DFT results

Q: What does mBEEF give for LiGaSeS in I212121?
A: The energy of formation is -1.1 eV per atom.

Q: What does DFT (r2SCAN) give for YLaAl4 in F-43m?
A: The energy of formation is -0.5 eV per atom.

Task: estimate the hybrid DFT (HSE06) result for MnCuGa in P6_3/mmc.
Answer: energy of formation -0.2 eV per atom

Task: estimate the hybrid DFT (HSE06) result for Ca2CdZnSe2S2 in C2.
Answer: energy of formation -1.4 eV per atom